Calculated properties

TlScF6 (space group R-3)
functional: r2SCAN meta-GGA
computed min. direct gap: 4.857 eV

Ca3PBr3 (space group Pm-3m)
functional: r2SCAN meta-GGA
computed min. direct gap: 2.003 eV

tetragonal scheelite BiVO4, biaxially strained by +2% in the (001) plane
functional: evGW@r2SCAN
computed min. direct gap: 4.168 eV

rhombohedral KN3 (space group R-3m)
functional: HSE06 hybrid DFT
computed min. direct gap: 5.728 eV